{"compound": "Pt3S2Se2Te2", "space_group": "P3m1", "system": "neutral Se vacancy (site 2 of 2), 36-atom cell", "method": "r2SCAN+rVV10", "remark": "doubtful", "density of states within about 0.4 eV of the Fermi energy [states/eV per atom]": 0.289}
{"compound": "Pd2SbTe3", "space_group": "No. 147", "method": "r²SCAN", "density of states within about 0.4 eV of the Fermi energy [states/eV per atom]": 0.445}